Q: What does PBEsol on r2SCAN geometries give for Hf diffusing by the vacancy mechanism in tantalum disilicide (space group P6222) (on Ta's site, paired with a vacancy of Ta, rich limits set by the pure elements or spontaneous vacancies, ignoring other compounds) (remark: the same calculation in r2SCAN missed its lab check; an upper bound; diffusion in real samples may be far faster)?
A: The Q with thermal equilibrium vacancies (Ta-rich limit) is 8.88 eV and the Q with thermal equilibrium vacancies (Si-rich limit) is 7.13 eV.

Q: What does PBEsol on r2SCAN geometries give for Au migration by the vacancy mechanism in WC (space group P-6m2) (on W's site, paired with a vacancy of W, rich limits set by the pure elements or spontaneous vacancies, ignoring other compounds) (remark: the same calculation in r2SCAN missed its lab check; diffusion in real samples may be far faster)?
A: The Q with thermal equilibrium vacancies (W-rich limit) is 9.79 eV and the Q with thermal equilibrium vacancies (C-rich limit) is 9.30 eV.

Q: What does r²SCAN give for Rh diffusing by the vacancy mechanism in platinum dialuminide (space group Fm-3m) (on Al's site, paired with a vacancy of Al, rich limits set by the pure elements or spontaneous vacancies, ignoring other compounds) (remark: this method missed its lab check; diffusion in real samples may be far faster)?
A: The Q with thermal equilibrium vacancies (Pt-rich limit) is 2.25 eV and the Q with thermal equilibrium vacancies (Al-rich limit) is 3.70 eV.

Task: estimate the optB86b-vdW on r2SCAN geometries result for K diffusing by the vacancy mechanism in zirconium monocarbide (space group Fm-3m) (on Zr's site, paired with a vacancy of Zr, rich limits set by the pure elements or spontaneous vacancies, ignoring other compounds) (remark: the same calculation in r2SCAN missed its lab check; a lower path may be missing; diffusion in real samples may be far faster).
Answer: Q with thermal equilibrium vacancies (Zr-rich limit) 8.04 eV and Q with thermal equilibrium vacancies (C-rich limit) 6.85 eV